| formula | symmetry | case | method | remark | result | experiment |
|---|---|---|---|---|---|---|
| costibite cobalt antimony sulfide | - | (1 0 0) surface plane, 5.4 Å thick film | SevenNet-l3i5 (machine-learned potential) | - | surface formation energy 0.8 J/m^2 | - |
| SrCaH4 | Pmn21 | - | optB88-vdW | doubtful: it includes the strain energy of another functional's geometry | formation energy -0.8 eV/atom | - |
| hcp Pb | P63/mmc | (0001) surface, 14.9 Å film | DFT (PBE) | - | workfunction 3.8 eV | Pb (Fm-3m): work function 4.15 eV (photoelectric) |
| platinum disulfide | - | two-dimensional crystal | hybrid DFT (HSE06) | - | VBM depth below vacuum 7.0 eV | - |